DFT results

amorphous InGaZnO4 (cooled at 270 K/ps), Ga atom (bonded to 5 O; 3.36 Å from the defect) at an O vacancy (charge +2; the missing O was bonded to 2 Ga and 1 Zn; nearest metals Ga at 2.1 Å, Ga at 2.7 Å, Zn at 2.7 Å, Ga at 3.4 Å and Zn at 3.9 Å) by HSE06 on r²SCAN geometries (remark: such values missed their lab check; a learned potential made the glass) => ⁷¹Ga QCC (C_Q) 10.7 MHz
amorphous Ga2O3, Ga atom (bonded to 4 O at 1.83 to 1.87 Å) (the 3rd highest in coupling of 3 such), defect-free, quenched sample 1 by r2SCAN meta-GGA (remark: such values missed their lab check; a learned potential made the glass) => ⁷¹Ga QCC (C_Q) -13.9 MHz, EFG tensor asymmetry 0.23